Simulation summary

At the HSE level, Ca2BiNbO6 [C2/m] (-3% axial strain along [010] at fixed cross-section) shows a theoretical smallest direct gap of 3.108 eV, a harmonic mean of the directional hole effective masses of 0.510 m₀, a strain energy per atom of 9.759 meV atom⁻¹ and a longitudinal stress in uniaxial tension (+) or compression (−) of -7.188 GPa. At the DD-RSH-CAM level, H-type La2Si2O7 [P-1] (+0.75% uniaxial strain along [010]) shows a theoretical smallest direct gap of 8.585 eV. According to GFN1-xTB (tight binding), titanium(IV) oxide(B) (+0.5% strain applied along the [100] axis) has a theoretical smallest direct gap of 2.131 eV. As measured, unstrained TiO2 (anatase, I41/amd) has a smallest direct gap of 3.5 eV. According to HSE, scandium sesquitelluride [Fddd] (+2.4% shear, axes [100] and [001]) has a theoretical smallest direct gap of 0.685 eV, a strain energy per atom of 1.539 meV atom⁻¹ and a shear stress of 0.683 GPa.